Simulation summary

Q: What does PET-OMAD-S (machine-learned potential) give for the (1 0 1) Ir$_{2}$AuSi$_{2}$ surface [I4/mmm, #139] (d$_{slab}$ = 3.5 Å)?
A: The surface formation energy is 1.85 J/m2.